Calculated properties

monoclinic ZrO2 in P21/c, Co on Zr's site, charge +1, spin 2, about C1 symmetry, nucleus: O with 1 Co at 2.08 Å and 3 Zr at 2.11 to 2.23 Å, 2.08 Å from the atom with the most spin | HSE06 (remark: a lower, rearranged state exists; the ground state is unsure) | ¹⁷O A-tensor eigenvalue of smallest magnitude -10.7 MHz | oxygen-17 hyperfine interaction tensor eigenvalue with the middle absolute value -11.7 MHz | ¹⁷O A-tensor eigenvalue of largest magnitude -24.6 MHz | core-polarization contribution to the ¹⁷O isotropic hyperfine coupling constant 3.37 MHz
monoclinic HfO2 in P21/c, Sn on Hf's site next to Ta on Hf's site, charge 0, spin 1/2, about C1 symmetry, nucleus: O with 1 Ta at 2.10 Å, 2 Hf at 2.14 to 2.23 Å and 1 Sn at 2.41 Å, 2.41 Å from the atom with the most spin | HSE06 (remark: this charge is never the stable one) | ¹⁷O A-tensor eigenvalue of smallest magnitude -42.7 MHz | oxygen-17 hyperfine interaction tensor eigenvalue with the middle absolute value -42.9 MHz | ¹⁷O A-tensor eigenvalue of largest magnitude -55.3 MHz | core-polarization contribution to the ¹⁷O isotropic hyperfine coupling constant 2.12 MHz
alpha-Al$_2$O$_3$ in #167, iridium-on-aluminum substitution, charge +3, spin 3/2, about C3 symmetry, nucleus: O with 4 Al at 1.84 to 2.03 Å, 3.49 Å from the atom with the most spin, mean of 3 alike | HSE06 | ¹⁷O A-tensor eigenvalue of smallest magnitude 0.01 MHz | oxygen-17 hyperfine interaction tensor eigenvalue with the middle absolute value 0.07 MHz | ¹⁷O A-tensor eigenvalue of largest magnitude -4.26 MHz | core-polarization contribution to the ¹⁷O isotropic hyperfine coupling constant 1.02 MHz